First-principles data

| formula | functional | remark | shortest C–Ru bond length between adsorbate and surface [Å] | shortest H–Ru bond length between adsorbate and surface [Å] | longest C-H bond length in the adsorbate [Å] | r(C–C) within the adsorbate [Å] |
|---|---|---|---|---|---|---|
| CH3CH/Ru(10-11) | rev-vdW-DF2 | some starts fell apart, so it may be short-lived | 2.06 | 1.76 | 1.25 | 1.52 |